Compound	Case	Theory	Remark	Lowest barrier for a single hop [eV]	E_sol at the TS of the minimum-barrier hop (vs. bulk W) [eV]
an extra W atom in amorphous Ta50Si20N30	relaxed from the largest voids, mean over sites	r²SCAN	this method missed its lab check; a learned potential made the glass; the glass settled further at some sites; single hops understate the barrier to diffusion	1.64	2.57